Simulation summary

SiH₄ on Si-CH₃-terminated α-cristobalite SiO₂(101) (4.9 Si-CH₃ per nm²), molecularly adsorbed at 0.61 per nm²
functional: HSE06-D3//r²SCAN+rVV10
remark: not checked against measurements
adsorption energy (negative if bound): -0.22 eV